Within transition-state theory on optB88-vdW//r2SCAN+rVV10, MoCl5 adsorbed on a full inhibitor layer of trichloro(propyl)silane (bound by Si(nPr)Cl3 → SiC3H7* + 3 Cl*; 2.0 per nm²), less one molecule per cell, on Mo(110) (clean surface) (10 Pa gas pressure, 1.54 nm² cell) (remark: not checked against measurements; the inhibitors move aside, over an unknown barrier; the reference layer relaxed to a lower form; with estimated vibrations) is found to have a log10 of the equilibrium fractional coverage by the intact molecule, ignoring reactions (400 °C) of 0.0.